Computed values

Formula & Space group & Case & Method & Remark & Result \\
\hline
Hf$_3$SSe$_5$ & - & two-dimensional (2D) nanosheet & HSE06 & - & theoretical band gap 1.28 eV \\
rock-salt PbSe(110) surface & - & film thickness 11.0 Å & PBE & - & ionization energy 4.48 eV \\
beta-AlGaO$_3$(100) surface & - & film thickness 17.7 Å & PET-MAD-S 1.6 (machine-learned potential) & - & surface energy 0.84 J/m2 \\
β-O$_7$Si$_2$Y$_2$ & - & - & PBEsol & - & theoretical band gap 4.74 eV \\
CoNiSi$_4$ (cobalt nickel silicide) & No. 123 & neutral nickel vacancy defect ($\mathrm{Vac_{Ni}}$), cell size N$_{atoms}$ = 24 & optB86b-vdW & - & density of states within about 0.4 eV of the Fermi level 0.240 states/eV per atom \\
GeO$_4$Sn & No. 65 & silicon on the germanium site ($\mathrm{Si_{Ge}}$), 1 in every 4 substituted & PBEsol & - & theoretical widest gap near the Fermi level 1.204 eV; theoretical gap between filled and empty levels 1.204 eV \\
ScAlO$_3$ (scandium aluminum oxide) & No. 161 & (11-20) facet, film thickness 10.1 Å & PBE & doubtful: it includes the strain energy of another functional's geometry & surface energy 1.49 J/m2 \\
PrAu2Al2 & P4/nmm, #129 & (100) surface plane, 4.4 Å film & PBEsol & - & work function 3.82 eV \\